DFT results

formula  case  method  remark  reaction energy of ligand uptake [eV]
bare α-Al2O3(0001)  reaction Al(CH3COO)2* + CH3COOH(g) → Al(CH3COO)3* + H* (on O) at a top Al atom (originally bonded to 3 O), 1.37 nm² cell  RPBE//r2SCAN+rVV10  not checked against measurements; a state may be metastable  -1.60
AlF3 (amorphous)  reaction Al* + F* + HI(g) → AlI* + HF(g) at a top Al atom (originally bonded to 5 F), 1.39 nm² cell  RPBE//r2SCAN+rVV10  not checked against measurements; one site of one small amorphous model  0.50
clean (-111)-oriented slab of monoclinic HfO2  reaction Hf(SCH3)* + CH3SH(g) → Hf(SCH3)2* + H* (on O) at a top Hf atom (originally bonded to 6 O), 1.31 nm² cell  rev-vdW-DF2//r2SCAN+rVV10  not checked against measurements  -1.18